Calculated properties

| formula | symmetry | case | theory | remark | γ_surf [J/m²] |
|---|---|---|---|---|---|
| WSi2 | Fddd, orthorhombic | (311) slab | r²SCAN | - | 1.84 |
| BaLiTeF | P4/nmm, tetragonal | (101) slab | r²SCAN | - | 0.52 |
| RuRh6Te8 | P-3m1, trigonal | (10-11) slab | r2SCAN+rVV10 | - | 0.77 |
| ScZn2CuO4 | P-3m1, trigonal | (01-11) slab | r²SCAN | may be polar | 1.41 |
| RhGa2ScO6 | P21/m, monoclinic | (20-1) slab | r²SCAN | - | 0.88 |
| ThLaB4C2 | R-3m, rhombohedral | (10-14) slab | r²SCAN | - | 1.48 |
| HfTaOs2 | Fm-3m | (110) surface | r2SCAN+rVV10 | - | 2.39 |
| WNb11Ga3MnO36 | P1, triclinic | (001) slab | r²SCAN | may be polar | 0.83 |
| Hf3LiN4 | R-3m, rhombohedral | (0001) slab | r²SCAN | - | 0.84 |
| Ba2Ca3O(O2)4 | C2 | (010) surface | r²SCAN | - | 0.67 |
| Lu2Ca2LiNaSi2O8F4 | Fdd2, orthorhombic | (010) slab | r²SCAN | - | 1.53 |
| HfGeSe4 | P21/c, monoclinic | (010) slab | r2SCAN+rVV10 | - | 0.28 |
| MgS | Pnma, orthorhombic | (101) slab | r²SCAN | - | 0.59 |
| Zr3Si | P42/n | (201) surface | r²SCAN | - | 1.97 |
| V4N5 | I4/m | (130) surface | r²SCAN | - | 1.08 |
| LiBTeO5 | P21/c | (110) surface | r²SCAN | - | 0.57 |
| CrB-type HfAl | Cmcm | (112) surface | r²SCAN | - | 2.00 |
| famatinite (Cu3SbS4) | - | (110) slab | r2SCAN+rVV10 | - | 0.50 |
| CaSrSiO4 | P21/c, monoclinic | (001) slab | r2SCAN+rVV10 | - | 1.05 |
| Ni4MnZr | F-43m, cubic | (311) slab | r²SCAN | - | 2.29 |
| Zn2As2O7 | C2/c | (011) surface | r²SCAN | perhaps lowered by a distortion | 0.73 |
| Si2CN4 | Aea2, orthorhombic | (110) slab | r2SCAN+rVV10 | perhaps lowered by a distortion | 1.57 |
| Au11Cu2K3 | P21/m, monoclinic | (001) slab | r²SCAN | - | 0.34 |
| AuRb2 | P-3m1, trigonal | (0001) slab | r2SCAN+rVV10 | - | 0.13 |
| Ni12Ge4SiTe7 | R3m, rhombohedral | (0001) slab, non-spin-polarized | r²SCAN | - | 0.07 |
| CrAl3O6 | R3, rhombohedral | (2-1-13) slab | r²SCAN | - | 2.11 |
| MnIrGa | P63/mmc | (0001) surface | r²SCAN | - | 1.37 |
| TiAgO2F perovskite | - | (211) slab | r²SCAN | perhaps lowered by a distortion | 0.58 |
| Sn3Al2Ir3Ru3Ta5Li2 | Imm2, orthorhombic | (001) slab | r²SCAN | may be polar | 2.22 |
| MgS2 | Pa-3, cubic | (100) slab | r²SCAN | - | 0.48 |
| Ni2CoTa | I4/mmm, tetragonal | (110) slab | r²SCAN | - | 2.91 |
| Al5Ir3Os6FeTa2ZrHf2 | P1, triclinic | (101) slab, non-spin-polarized | r²SCAN | may be polar | 3.06 |